- CrMnTe2 (chromium manganese telluride) (space group R3m, rhombohedral), (11-20) surface plane, 8.9 Å slab: GGA-PBEsol work function 4.81 eV
- Pd4Co2Si3 (palladium cobalt silicide) (space group Amm2, orthorhombic), (010) surface plane, 15.5 Å slab: GGA-PBE work function 4.61 eV